Calculated properties

HISS gives an O vacancy in amorphous In-Mg-Zn oxide (In:Mg:Zn = 3:1:2) (Fermi level at the conduction band minimum, against ½O2) (remark: a learned potential made the glass; not checked against measurements) a site-to-site variation (standard deviation) of ΔHf for the defect with charge +2 of 0.81 eV.

DFT (r2SCAN) predicts that O_i in amorphous InGaZnO4 with a low mass density of 4.75 g/cm³ (electron chemical potential at the CBM, ½O2 as the reservoir) (remark: a learned potential made the glass; not checked against measurements, and a related check on crystals missed) has a site-to-site variation (standard deviation) of ΔHf for the defect with charge -2 of 0.32 eV.

DD-PBE0 predicts that V_O in a-In-Si-Zn-O (In:Si:Zn = 3:1:2) (electron chemical potential at the CBM, ½O2 as the reservoir) (remark: a learned potential made the glass; not checked against measurements; some of its traps are shallow in r2SCAN, and may ionise in a larger cell) has a site-to-site variation (standard deviation) of ΔHf for the defect with charge 0 of 0.72 eV.

hybrid DFT (HSE06) gives an O vacancy holding one H in amorphous Ga-Sn oxide (Ga:Sn = 1:1) (Fermi level at the conduction band minimum, against ½O2 and ½H2) (remark: a learned potential made the glass; not checked against measurements; some of its traps are shallow in r2SCAN, and may ionise in a larger cell; at some sites another trap is over 1 eV lower) a site-to-site variation (standard deviation) of ΔHf for the defect with charge -1 of 0.68 eV.